We ran r²SCAN on PdNa₂C₂ (space group P3̄m1, no. 164) (at 2.5 GPa) and found that its mean atomic volume is 16.8 Å³ per atom.